When monoclinic lithium ammonium monofluorophosphate in P21/c is calculated with r²SCAN+rVV10, the electron mass within layers is 0.53 m_e, the electron density of states mass is 0.53 m_e, the effective density of conduction states at 300 K is 9.7e+18 per cm³, the distance to the next conduction band is 0.62 eV, the hole mass is 27 m_e and the hole mass within layers is 22 m_e.